Simulation summary

- amorphous InGaZnO4 (cooled at 3 K/ps), O atom (bonded to 1 In and 2 Ga; 1.71 Å from the defect) at interstitial H (charge +1; as a hydroxyl; nearest metals Zn at 2.4 Å, Zn at 2.4 Å, In at 2.5 Å, Ga at 2.6 Å and Ga at 2.9 Å): LAK on r2SCAN geometries (remark: such values missed their lab check; a learned potential made the glass; includes a lasting rearrangement of the glass) C_Q(¹⁷O) 4.00 MHz
- a free-standing (101) film of 6 cation layers cut from rutile (P42/mnm) TiO2, 2×1 cell, with 5 HF taken up on each face per 50 Å² cell: r2SCAN on r2SCAN+rVV10 geometries (remark: not checked against measurements; these methods wrongly put other TiO2 phases below rutile) ΔE vs. bulk rutile (P42/mnm) + free HF at 0 K -309.0 meV per cation
- alpha-quartz SiO2 [P3_221], Zr(Si)–H(i), charge -1, C1 symmetry, local vibrational mode: the highest of 4, mainly a stretch of Zr-H: PBEsol at r2SCAN's lattice ω_harm (72-site cell, 1 k-point) 1580 cm-1
- gaseous TiHF, name: fluorohydridotitanium: binary-encounter-Bethe (BEB) theory on Hartree-Fock orbitals with an ωB97M-V threshold (remark: not checked against measurements; Hartree-Fock's electronic state may differ from DFT's) total electron-impact ionization cross section at 50 eV 4.72 Å², total electron-impact ionization cross section at 70 eV 5.09 Å², total electron-impact ionization cross section at 100 eV 5.11 Å², total electron-impact ionization cross section at 200 eV 4.34 Å², total electron-impact ionization cross section at 500 eV 2.72 Å², total electron-impact ionization cross section at 1000 eV 1.70 Å²
- SiCl2F2* → SiCl2F* + F* on the Si-terminated NbSi2(10-12) surface: optB88-vdW//rev-vdW-DF2 (remark: not checked against measurements) reaction energy E_rxn, non-interacting separate adsorbates -0.39 eV
- gallium nitride (GaN), Ir(Ga), M_tot = 0 μ_B at q = +2, M_tot = 1 μ_B at q = +1: r2SCAN meta-GGA (remark: such energies were too low in their lab check) vertical optical emission energy, conduction band to defect, charge +2 before capture 0.85 eV, vertical optical ionization energy, electron to the conduction band, initial charge state +1 1.97 eV, vertical photoluminescence energy for hole capture at charge +1 0.39 eV, vertical photoionization energy for hole emission from charge state +2 1.52 eV
- Si(001)-(2×1) surface terminated with hydrogen except at the reaction site, band of the twist of SiH2 bonded to Cl and Sn (one mode per cell) at the reacting site after the step SiH2Cl2(g) → SiH2Cl* + Cl* (at the two atoms of one dimer (bare Si and bare Sn)), simulation cell of 2.4 nm²: rev-vdW-DF2 (remark: not checked against measurements; the product may have lower forms) infrared intensity per cell for polarization perpendicular to the surface 0.3 km/mol
- diffusion of the Co self-interstitial in bulk B20 CoSi: RPBE (remark: the same calculation in r2SCAN missed its lab check; not relaxed in its magnetic state) migration energy barrier 1.22 eV
- a-InGaZnO (In:Ga:Zn = 5:1:3), O atom (bonded to 3 In; 2.92 Å from the defect) at interstitial H (charge -1; as H on metal; nearest metals In at 1.8 Å, In at 2.3 Å, In at 2.4 Å, Zn at 2.7 Å and In at 3.4 Å): r2SCAN meta-GGA (remark: such values missed their lab check; a learned potential made the glass; usually not the lowest form at this charge; includes a lasting rearrangement of the glass) C_Q(¹⁷O) 5.09 MHz, quadrupolar asymmetry parameter ηQ 0.79
- gaseous AlCl(NMe3)⁺, doublet, cation of: chloro(trimethylamine)aluminium: ωB97X-D3(BJ) distance between the aluminum and chlorine atoms 2.063 Å, distance between the aluminum and nitrogen atoms 1.994 Å, angle between the Al–Cl and Al–N bonds 109 deg
- gas-phase reaction WF2(OH)4 → WF(OH)4 + F: ωB97M-V//PBE0-D3(BJ) bond dissociation energy at 298 K (as an enthalpy) 439.7 kJ mol⁻¹, reaction free energy at 298 K and 1 bar 401 kJ mol⁻¹, reaction free energy at 500 K and 1 bar 375 kJ mol⁻¹, reaction free energy at 700 K and 1 bar 350 kJ mol⁻¹
- M-phase (P21/c) HfO2 (110) film with 8 layers of metal ions and vacuum on both sides, 38 Å² surface cell, 3 NH3 added to each of the top and bottom faces: one-shot HSE06 on r2SCAN+rVV10 orbitals and geometries (remark: this method missed its lab check; some molecules are loosely bound and turn easily; sensitive to the arrangement of H; the k-mesh can miss a band edge) E_vac − E_VBM(bulk) averaged over both surfaces 6.22 eV